Simulation summary

* Ta₃AlC₂ MAX phase, dilute Ca impurity: r²SCAN solution enthalpy ΔH_sol of calcium 1.49 eV, enthalpy of solution of Ca at saturation 2.19 eV, Ca solute misfit volume ΔV 8.0 Å^3